First-principles data

HSE06+D3(BJ) gives an O vacancy near the interface between amorphous HfO2 and monolayer WSe2, HfO2 on top (z = 2.0 Å into a-HfO2 (z = 0 at interface 2), bonding neighbors: 3 Hf) (remark: one site in one model; one charge is only metastable; a lower structure may be missing; this method missed its lab check) a transition level above valence band of monolayer WSe2 (+2/+1) of 1.80 eV, a transition level below conduction band of monolayer WSe2 (+2/+1) of -0.05 eV, a transition level above valence band of amorphous HfO2 (+2/+1) of 4.09 eV and a transition level below conduction band of amorphous HfO2 (+2/+1) of 1.46 eV.
r2SCAN+rVV10 gives a terminal O atom attached to only one Al near the a-Al2O3/monolayer WSe2 heterointerface (at a depth of 1.2 Å in amorphous Al2O3 from interface 2) (remark: one site in one model; one charge is only metastable; the defect moves or rebonds away from this site; the same calculation in HSE06 missed its lab check) a transition level above valence band of monolayer WSe2 (0/-1) of -1.59 eV.